DFT results

Task: estimate the PBEsol result for a neutral O monovacancy in alpha-quartz GeO2 (space group P3121) (Ge-rich environment, 27 atoms per supercell).
Answer: formation energy E_f 0.68 eV